First-principles data

## aluminum nitride, Be-for-Al substitution, net spin moment: 1 μB for charge 0, 0 μB for charge -1
HISS results
mass-weighted displacement ΔQ between the charge states (0/-1): 2.18 amu^½ Å
largest displacement of an atom between the charge states (0/-1): 0.48 Å

## the reaction Al(CH3)2Cl* → Al(CH3)Cl* + CH3* on Al-terminated RuAl(100) precovered with 2.5 Me-amd per nm², 1.61 nm² cell, Me-amd: N,N'-dimethylacetamidinate
r2SCAN+rVV10//rev-vdW-DF2 results
remark: the same calculation in rev-vdW-DF2 missed its lab check on clean surfaces' barriers; the layer rearranges into a higher form than its reference, and a lower one may exist; the clean surface's cell may differ in width
energy of the transition state less that on the clean surface, both relative to the gas: 0.14 eV

## low quartz SiO$_2$(0001) with 9.7 F per square nanometre plus 0.7 adsorbed HF per square nanometre, A = 1.44 nm² per surface cell
r2SCAN+rVV10 results
remark: a rebuilt layer, which a real surface needn't reach
mean Bader charge (added F bonded to 1 Si): -0.87 e
mean F-Si bond length (added F bonded to 1 Si): 1.572 Å

## 4H-SiC (P63mc), Cl on C's site next to Si on C's site, 4H polytype, charge +2, Cs symmetry, local vibrational mode: the highest of 2, in a phonon gap
RPBE at r2SCAN's lattice results
remark: its lab check passed, but had no case like this
harmonic wavenumber: 686 cm-1

## added rhodium atom in sp²-hybridized amorphous BN, ensemble mean over amorphous models, lowest-energy site in each
DD-PBE0 on r2SCAN geometries results
remark: not checked against measurements; the glass is a bond-switching model; the guest binds to a flaw of the glass in some cells
transition level above valence band (+2/+1): 0.67 eV
transition level above valence band (+1/0): 1.81 eV
transition level above valence band (0/-1): 2.78 eV

## the reaction RhCl(CO)2* → Rh(CO)2* + Cl* on Si-terminated MnP-type RhSi(011) (axes b < a < c) precovered with 7.6 I per nm², 1.58 nm² cell
r2SCAN+rVV10//rev-vdW-DF2 results
remark: the same calculation in rev-vdW-DF2 missed its lab check on clean surfaces' barriers; the saddle is mainly another motion than the bond's breaking
activation barrier from the adsorbed reactant: 1.24 eV

## protonolysis reaction VCl$_4$(g) + N$_2$H$_4$(g) → V(NH$_2$NH)Cl$_3$(g) + HCl(g)
ωB97X-D3(BJ) results
activation entropy at 298 K and 1 bar (from separated reactants, doublet path): -162.7 J/(mol K)
zero-point contribution to the activation enthalpy (from separated reactants, doublet path): -1.5 kJ/mol

## (110)-oriented silicon in which every top surface atom carries one H atom, etch step (*Si)(*SiH)2Si• + SF6(g) → (*Si)(*SiH)2SiF + SF5(g) (the dangling bond taking F from SF6), 1.25 nm² slab model
HSE06-D3(BJ)//r2SCAN+rVV10 with a ωB97M-V cluster correction results
remark: not checked against measurements
adsorption energy before reaction (negative if bound): -0.16 eV
reaction energy (from the separated reactants to the separated products): -1.40 eV
reaction energy (from the separated reactants to the adsorbed products, before desorption): -1.67 eV
desorption energy of the gaseous product: 0.26 eV

## SiO$_2$/Si$_{0.75}$Ge$_{0.25}$(001) strained to Si, Si dangling bond (backed by two Si and one Ge, a centre of the Pb family) with added H near the interface, in the Si$_{0.75}$Ge$_{0.25}$, 0.9 Å away from interface 1
HSE06 hybrid DFT results
remark: one site in one model; a lower structure may be missing; this method missed its lab check
binding energy (positive if bound) relative to interstitial H 8.3 Å into the Si0.75Ge0.25 (Fermi level at the VBM of Si0.75Ge0.25): 2.27 eV
binding energy (positive if bound) relative to interstitial H 8.3 Å into the Si0.75Ge0.25 (Fermi level at mid-gap of Si0.75Ge0.25): 2.73 eV
binding energy (positive if bound) relative to interstitial H 8.3 Å into the Si0.75Ge0.25 (Fermi level at the CBM of Si0.75Ge0.25): 1.92 eV

## amorphous InGaZnO4 (cooled at 270 K/ps), In atom (neighbours O at 2.14, 2.16, 2.25 and 2.27 Å; nearest metal Ga at 3.06 Å; 2.02 Å from the defect) with the most spin in its sphere at an O vacancy with one H 3.7 Å away (charge 0; as H on metal; the missing O was bonded to 2 In and 1 Ga; the metals nearest to the vacant site are In at 2.0 Å, Zn at 2.2 Å, Zn at 2.6 Å, Zn at 2.7 Å and Ga at 2.9 Å)
LAK on r2SCAN geometries results
remark: not checked against measurements; a learned potential made the glass; it may ionize in a larger cell; the isotropic part lacks core polarization
isotropic ¹¹⁵In hyperfine coupling: 6178 MHz
principal ¹¹⁵In hyperfine value (smallest in size): 6102 MHz
principal ¹¹⁵In hyperfine value (middle in size): 6108 MHz
principal ¹¹⁵In hyperfine value (largest in size): 6324 MHz

## (0001) face of beta-Si$_3$N$_4$ carrying 6.0 NH$_2$ sites and 6.0 NH sites per nm², band of the skeletal bend at CH bonded to two C (mixed with the C-C stretch of CH bonded to two C; the highest in wavenumber of 3 such; 2 modes per cell) at the reacting site after the step N-H* + SiPh(OMe)3 → N-SiPh(OMe)2* + MeOH, A$_{cell}$ = 1.5 nm²
r2SCAN+rVV10 results
remark: such values missed their lab check in r2SCAN+rVV10; the product may have lower forms
harmonic wavenumber (intensity-weighted mean): 1037 cm-1
harmonic wavenumber with D in place of H: 920 cm-1

## cubic perovskite STO, Re-for-Ti substitution, chemical potentials referenced to the elemental phases
rev-vdW-DF2 with HSE06 band edges results
remark: not checked against measurements
formation energy with Fermi level in mid gap: 3.21 eV
most stable charge with Fermi level in mid gap: 3 e

## ruthenium interstitial in amorphous Sc$_2$O$_3$, ensemble mean over amorphous models, lowest-energy site in each
r2SCAN+rVV10 on r2SCAN geometries results
remark: not checked against measurements; a learned potential made the glass
transition level above valence band (+4/+3): 1.21 eV
transition level above valence band (+3/+2): 1.97 eV
transition level above valence band (+2/+1): 2.24 eV
transition level above valence band (+1/0): 2.89 eV
transition level above valence band (0/-1): 3.41 eV

## initially bare hexagonal La$_2$O$_3$(0001) after adsorption of 11.6 HF per nm², reaction HF(g) → HF(surface, split or whole), A = 1.20 nm² per surface cell
r2SCAN+rVV10 results
remark: not checked against measurements; a rebuilt layer, which a real surface needn't reach
mean reaction energy (from zero up to this coverage): -2.26 eV
mean reaction energy (from 7.5 per nm² up to this coverage): -1.55 eV

## t-phase Hf$_{0.5}$Zr$_{0.5}$O$_2$ (P42/nmc) with 18.8% Tb (cation-site basis) and 4.69% compensating O vacancies (O-site basis), relaxed lattice parameters and positions (zero stress), one Hf$_{13}$Zr$_{13}$Tb$_6$O$_{61}$ SQS, no configurational averaging
DFT (PBEsol) results
remark: the same calculation in r2SCAN+rVV10 missed its lab check; the tetragonal cell is distorted, and is tetragonal only on average; nearer to cubic than to tetragonal
mean static permittivity (at fixed strain): 31.1
lowest principal static permittivity (at fixed strain): 28.0
middle principal static permittivity (at fixed strain): 28.9
highest principal static permittivity (at fixed strain): 36.2

## a-InGaO (In:Ga = 1:5), O atom (bonded to 1 In and 2 Ga; 3.06 Å from the defect) at interstitial H (charge +1; as a hydroxyl; nearest metals Ga at 2.3 Å, Ga at 2.5 Å, Ga at 2.6 Å, Ga at 2.7 Å and Ga at 2.9 Å)
LAK on r2SCAN geometries results
remark: such values missed their lab check; a learned potential made the glass
quadrupole coupling C_Q of ¹⁷O: 5.49 MHz

## Si(CH$_3$)$_3$* → Si(CH$_3$)$_2$* + CH$_3$* on the Al/Cu-terminated θ-CuAl$_2$(101) surface
rev-vdW-DF2 results
Si-C distance in the transition state (breaking bond): 2.56 Å
magnitude of the transition state's imaginary frequency (rigid slab): 187 cm-1
net Bader charge on the adsorbate in the transition state: -0.34 e
zero-point correction to the forward barrier: -0.05 eV

## antipolar orthorhombic (Pbca) HfO2 with Sn on 6.25% of the cation sites, clamped to the polar phase's (111) plane at 0% biaxial strain, in its own lowest orientation, one quasi-random Hf30Sn2O64 cell
r2SCAN+rVV10 results
remark: not checked against measurements
shortest edge of the pseudocubic cell: 5.000 Å
middle edge of the pseudocubic cell: 5.049 Å
longest edge of the pseudocubic cell: 5.224 Å

## bixbyite indium(III) oxide, Hg-for-In substitution, charge 0, spin 1/2, on the In site with 6 O at a mean 2.19 Å, about C2 symmetry, nucleus: In with 6 O at 2.13 to 2.23 Å, 2.21 Å from the atom with the most spin, mean of 2 alike
HSE06 hybrid DFT results
remark: the isotropic part lacks core polarization
isotropic ¹¹⁵In hyperfine coupling a: -40.7 MHz
axial ¹¹⁵In hyperfine coupling b (A∥ = a + 2b): 1.13 MHz

## the gas-phase protolysis Ti(CH3)Cl3 + H2O2 → Ti(OOH)Cl3 + CH4
transition-state theory with Eckart tunneling on ωB97M-V//ωB97X-D3(BJ) results
remark: this method missed its lab check on rates
log10 of the reaction probability per collision (100 °C, high-pressure limit): -10.9
log10 of the reaction probability per collision (200 °C, high-pressure limit): -9.9
log10 of the reaction probability per collision (300 °C, high-pressure limit): -9.2
log10 of the reaction probability per collision (400 °C, high-pressure limit): -8.7

## diffusion of the pair of substitutional C and a vacancy on Si sites along the coincidence interface of tetragonal WSi2(110) with Ti-terminated TiN(111), 4:9 surface unit cells, twist angle 0.2°, in-plane strain in TiN of 1.2% and 0.4%
r2SCAN meta-GGA results
remark: this method missed its lab check; an idealized interface
migration barrier (along [-111]): 2.02 eV
migration barrier (in the plane, perpendicular to [-111]): 2.02 eV
migration barrier in the easiest direction minus the bulk's: 0.29 eV
migration barrier in the easiest direction minus the bulk's, plus the segregation energy: -1.01 eV

## the gas-phase dissociation YCp2(SiH3) → YCp2 + SiH3
B2GP-PLYP-D3(BJ)//ωB97X-D3(BJ) results
remark: not checked against measurements
bond dissociation energy at 0 K: 2.86 eV

## Au (Fm-3m), W on Au's site
PBEsol on r2SCAN geometries results
magnetic moment of W: 0 μB

## fluorinated anatase TiO2(101), with 5.2 terminal F and 5.2 bridging F per nm², recoil ejection of O from the surface, momentum imparted along the outward normal to O lying 1.99 Å below the uppermost atom and held to the surface by 3 O-Ti bonds, 1.16 nm² surface cell at 0 K
r2SCAN meta-GGA results
remark: not checked against measurements
frozen-atom removal energy (to take neutral O far away with every atom frozen): 8.56 eV